Simulation summary

Sr2CaPd3Sb4 (P-4m2) by r2SCAN -> cell parameter a 4.639 Å, c-axis lattice parameter 11.91 Å